Simulation summary

Task: estimate the HSE06-D3(BJ)//r2SCAN+rVV10 result for the reaction O-H* + SiMe3Cl + NMe3 → O-SiMe3* + NMe3·HCl (first ligand exchange) on alpha-cristobalite SiO$_{2}$ (101) surface, single silanol coverage 4.9 /nm² (1.63 nm² surface cell) (remark: r2SCAN+rVV10 missed its lab check on barriers; a lower path may exist; the relay never takes the proton).
Answer: ΔE‡ (from the adsorbed state) 1.21 eV, transition-state energy relative to the separated reactants -0.35 eV and activation energy of the reverse reaction starting from the adsorbed products 1.14 eV

Task: estimate the HSE06-D3(BJ)//r2SCAN+rVV10 result for the reaction Si(SiH3)4(g) → Si(SiH3)3* + SiH3* (dissociative adsorption) at the two atoms of one dimer (bare Si and bare Si) on otherwise Cl-covered Si(001)-2×1 (2.36 nm² cell) (remark: r2SCAN+rVV10 missed its lab check on barriers).
Answer: intrinsic activation energy (adsorbed state to transition state) 1.16 eV, transition-state energy relative to the separated reactants -0.24 eV, backward energy barrier 2.11 eV and overall barrier height, max(E$_{j}$ − E$_{i}$) over all states i and later states j 1.16 eV